Calculated properties

the solution equilibrium F^- + [HfF(H₂O)₇]^3+ <=> [HfF₂(H₂O)₆]^2+ + H₂O with water as the solvent was studied in PBE0-D3(BJ)/SMD//B3LYP-D4 with no outer waters (remark: the same calculation in ωB97M-V/SMD missed its lab check; the method's mean absolute error on like measurements is 8.8 log units), where its log K for binding at 25 °C equals 27.2.
Within r2SCAN-D4/SMD//B3LYP-D4 with 12 explicit outer waters, the aqueous equilibrium [Ir(NH3)2(H2O)4]³⁺ + NH3 ⇌ [Ir(NH3)3(H2O)3]³⁺ + H2O (remark: the same calculation in ωB97M-V/SMD missed its lab check; the method's mean absolute error on like measurements is 1.9 log units) is found to have a log K for binding at 25 °C of 10.4.
the reaction [In(H₂O)₆]³⁺ + NCS⁻ ⇌ [In(NCS)(H₂O)₅]²⁺ + H₂O in aqueous solution (ligand, in any protonation state: thiocyanate) was studied in r2SCAN-D4/SMD//B3LYP-D4 with no outer waters (remark: the same calculation in ωB97M-V/SMD missed its lab check; the method's mean absolute error on like measurements is 8.8 log units), where its log K for binding at 25 °C equals 10.0.
Within r2SCAN-D4/SMD//B3LYP-D4 with 12 explicit outer waters, the reaction of [Zn(H₃SiO₄)(H₂O)₅]⁺ with H₃SiO₄⁻ in water yielding dissolved [Zn(H₃SiO₄)₂(H₂O)₃] plus 2 H₂O (ligand, in any protonation state: silicate) (remark: the same calculation in ωB97M-V/SMD missed its lab check; the method's mean absolute error on like measurements is 1.9 log units) is found to have a log K for binding at 25 °C of 2.3.
the aqueous equilibrium [Cu(H2O)4]⁺ + NH3 ⇌ [Cu(NH3)(H2O)2]⁺ + 2 H2O was studied in ωB97M-V/C-PCM//B3LYP-D4 with no outer waters (remark: the same calculation in ωB97M-V/SMD missed its lab check), where its log K for binding at 25 °C equals 7.8.
the aqueous equilibrium [Au(H2O)4]³⁺ + NH3 ⇌ [Au(NH3)(H2O)3]³⁺ + H2O was studied in PBE0-D3(BJ)/SMD//B3LYP-D4 with 12 explicit outer waters (remark: the same calculation in ωB97M-V/SMD missed its lab check; the method's mean absolute error on like measurements is 2.2 log units), where its log K for binding at 25 °C equals 14.5.
Within ωB97M-V/SMD//B3LYP-D4 with no outer waters, the aqueous complexation of [Fe(H₂O)₆]³⁺ with the dianion C₃H₂O₄²⁻ yielding [Fe(C₃H₂O₄)(H₂O)₄]⁺ plus 2 H₂O (ligand, in any protonation state: malonate) (remark: this method missed its lab check; the method's mean absolute error on like measurements is 8.1 log units) is found to have a log K for binding at 25 °C of 27.9 and a standard Gibbs free energy change for the reaction at 25 °C of -159.0 kJ/mol.
Within r2SCAN-D4/SMD//B3LYP-D4 with 12 explicit outer waters, the aqueous equilibrium [SnCl3]⁻ + Cl⁻ ⇌ [SnCl4]²⁻ (remark: the same calculation in ωB97M-V/SMD missed its lab check; the method's mean absolute error on like measurements is 1.9 log units; a species may have a lower form) is found to have a log K for binding at 25 °C of -3.1.
the reaction [Al(H₂O)₆]³⁺ + C₃H₆NO₂⁻ ⇌ [Al(C₃H₇NO₂)(OH)(H₂O)₄]²⁺ + H₂O in aqueous solution (ligand, in any protonation state: L-alaninate) was studied in DLPNO-CCSD(T)/CBS//B3LYP-D4 plus ωB97M-V/SMD solvation with no outer waters (remark: the same calculation in ωB97M-V/SMD missed its lab check; the method's mean absolute error on like measurements is 9.5 log units), where its log K for binding at 25 °C equals 19.5.
the formation of [Cd(C₆H₄N₃)(H₂O)₅]⁺ from [Cd(H₂O)₇]²⁺ and C₆H₄N₃⁻ with release of 2 H₂O in aqueous solution (ligand, in any protonation state: benzotriazole) was studied in r2SCAN-D4/SMD//B3LYP-D4 with 12 explicit outer waters (remark: the same calculation in ωB97M-V/SMD missed its lab check; the method's mean absolute error on like measurements is 1.9 log units), where its log K for binding at 25 °C equals 3.5.
the formation of [Ru(C₃H₂O₄)₂(H₂O)₂]⁻ from [Ru(C₃H₂O₄)(H₂O)₄]⁺ and C₃H₂O₄²⁻ in aqueous solution with release of 2 H₂O (ligand, in any protonation state: malonate) was studied in r2SCAN-D4/SMD//B3LYP-D4 with no outer waters (remark: the same calculation in ωB97M-V/SMD missed its lab check; the method's mean absolute error on like measurements is 8.8 log units), where its log K for binding at 25 °C equals 22.7.
the ligand exchange reaction [Co(NH₃)₃(H₂O)₃]²⁺ + NH₃ → [Co(NH₃)₄(H₂O)₂]²⁺ + H₂O in water was studied in r2SCAN-D4/SMD//B3LYP-D4 with no outer waters (remark: the same calculation in ωB97M-V/SMD missed its lab check; the method's mean absolute error on like measurements is 8.8 log units), where its log K for binding at 25 °C equals 4.2.
the aqueous-phase reaction of [Ni(CH₂N₅)(H₂O)₅]⁺ with CH₂N₅⁻ giving [Ni(CH₂N₅)₂(H₂O)₄] + H₂O (ligand, in any protonation state: 5-aminotetrazolate) was studied in ωB97M-V/SMD//B3LYP-D4 with no outer waters (remark: this method missed its lab check; the method's mean absolute error on like measurements is 8.1 log units), where its log K for binding at 25 °C equals 5.9 and its standard Gibbs free energy change for the reaction at 25 °C equals -33.5 kJ/mol.
Within ωB97M-V/C-PCM//B3LYP-D4 with no outer waters, the conversion of [Pb(H₂O)₆]²⁺ to dissolved [Pb(C₂O₄)(H₂O)₂] in water with uptake of one C₂O₄²⁻ and loss of 4 H₂O (ligand, in any protonation state: oxalate) (remark: the same calculation in ωB97M-V/SMD missed its lab check) is found to have a log K for binding at 25 °C of 21.6.
Within ωB97M-V/SMD//B3LYP-D4 with 12 explicit outer waters, the aqueous equilibrium [Ca(H2O)8]²⁺ + NH3 ⇌ [Ca(NH3)(H2O)7]²⁺ + H2O (remark: this method missed its lab check; the method's mean absolute error on like measurements is 1.8 log units) is found to have a log K for binding at 25 °C of 2.3 and a standard Gibbs free energy change for the reaction at 25 °C of -13.0 kJ/mol.
the reaction [VOF(H₂O)₄]⁺ + F⁻ ⇌ [VOF₂(H₂O)₃] + H₂O in aqueous solution was studied in PBE0-D3(BJ)/SMD//B3LYP-D4 with no outer waters (remark: the same calculation in ωB97M-V/SMD missed its lab check; the method's mean absolute error on like measurements is 8.8 log units), where its log K for binding at 25 °C equals 18.9.
Within ωB97M-V/C-PCM//B3LYP-D4 with no outer waters, the equilibrium [AuBr₃(H₂O)](aq) + Br⁻(aq) ⇌ [AuBr₄]⁻(aq) + H₂O (remark: the same calculation in ωB97M-V/SMD missed its lab check) is found to have a log K for binding at 25 °C of 13.6.
the solution equilibrium Cl^- + [ZrCl(H₂O)₇]^3+ <=> [ZrCl₂(H₂O)₆]^2+ + H₂O with water as the solvent was studied in r2SCAN-D4/SMD//B3LYP-D4 with no outer waters (remark: the same calculation in ωB97M-V/SMD missed its lab check; the method's mean absolute error on like measurements is 8.8 log units), where its log K for binding at 25 °C equals 9.7.
Within ωB97M-V/C-PCM//B3LYP-D4 with no outer waters, the complexation equilibrium Au(H₂O)₂⁺ + C₆H₅N₃ = Au(C₆H₅N₃)(H₂O)⁺ + H₂O in aqueous medium (ligand, in any protonation state: benzotriazole) (remark: the same calculation in ωB97M-V/SMD missed its lab check) is found to have a log K for binding at 25 °C of 10.8.
Within ωB97M-V/SMD//B3LYP-D4 with 12 explicit outer waters, the solution-phase equilibrium C₂H₈N₂ + [Zn(H₂O)₆]²⁺ ⇌ [Zn(C₂H₈N₂)(H₂O)₄]²⁺ + 2 H₂O (solvent: water) (ligand, in any protonation state: ethylenediamine) (remark: this method missed its lab check; the method's mean absolute error on like measurements is 1.8 log units; a structure keeps a stray imaginary mode) is found to have a log K for binding at 25 °C of 10.7 and a standard Gibbs free energy change for the reaction at 25 °C of -61.1 kJ/mol.
Within r2SCAN-D4/SMD//B3LYP-D4 with 12 explicit outer waters, the aqueous complexation of [Al(H₂O)₆]³⁺ with the dianion C₄H₅NO₄²⁻ yielding [Al(C₄H₅NO₄)(H₂O)₃]⁺ plus 3 H₂O (ligand, in any protonation state: iminodiacetate) (remark: the same calculation in ωB97M-V/SMD missed its lab check; the method's mean absolute error on like measurements is 1.9 log units; a structure keeps a stray imaginary mode) is found to have a log K for binding at 25 °C of 13.2.
Within r2SCAN-D4/SMD//B3LYP-D4 with 12 explicit outer waters, the aqueous equilibrium [Ni(H3SiO4)(H2O)5]⁺ + H3SiO4⁻ ⇌ [Ni(H3SiO4)2(H2O)4] + H2O (ligand, in any protonation state: silicate) (remark: the same calculation in ωB97M-V/SMD missed its lab check; the method's mean absolute error on like measurements is 1.9 log units) is found to have a log K for binding at 25 °C of 0.4.
Within ωB97M-V/C-PCM//B3LYP-D4 with no outer waters, the ligand exchange reaction [Cu(H₂O)₆]²⁺ + CH₄N₂O → [Cu(CH₄N₂O)(H₂O)₅]²⁺ + H₂O in water (ligand, in any protonation state: urea) (remark: the same calculation in ωB97M-V/SMD missed its lab check) is found to have a log K for binding at 25 °C of 3.8.
Within r2SCAN-D4/SMD//B3LYP-D4 with no outer waters, the aqueous equilibrium [Ca(H2O)9]²⁺ + C2H4O7P2⁴⁻ ⇌ [Ca(C2H4O7P2)(H2O)4]²⁻ + 5 H2O (ligand, in any protonation state: 1-hydroxyethane-1,1-diphosphonate) (remark: the same calculation in ωB97M-V/SMD missed its lab check; the method's mean absolute error on like measurements is 8.8 log units) is found to have a log K for binding at 25 °C of 25.5.